H-covered Si(111), reaction SiH3(g) + H* → SiH4(g) (abstraction by a radical) at a surface Si atom, 1.15 nm² cell
functional: HSE06-D3(BJ)//r2SCAN+rVV10 with a CCSD(T) cluster correction
remark: r2SCAN+rVV10 missed its lab check on barriers; no saddle was found
overall activation energy (maximum energy increase from any state to any later state, including desorption): 0.18 eV

OH-terminated α-cristobalite SiO2(101), 4.9 single SiOH/nm², reaction O-H* + NiCp2 → O-Ni(C5H5)* + CpH (first ligand exchange), 1.63 nm² supercell
functional: rev-vdW-DF2//r2SCAN+rVV10
remark: r2SCAN+rVV10 missed its lab check on barriers
overall activation energy, largest rise from any state to a later one, with desorption included: 1.15 eV

Re(0001) with 1.0×10¹⁴ Br/cm² on its terrace, etch step *Re + *Br → ReBr(g) (the Re is an adatom, and takes Br from the terrace), 1.05 nm² supercell
functional: RPBE//r2SCAN+rVV10
remark: not checked against measurements; the open-shell product is less sure
overall energy barrier, desorption included (largest energy rise from any state to any later state): 5.59 eV

Ru(0001) with 6.0×10¹⁴ Cl/cm² on its terrace, etch step *RuCl + *Cl → RuCl2(g) (the Ru is an adatom, and takes Cl from the terrace), 1.01 nm² supercell
functional: RPBE//r2SCAN+rVV10
remark: not checked against measurements; its electronic state is in doubt; the open-shell product is less sure
overall energy barrier, desorption included (largest energy rise from any state to any later state): 2.62 eV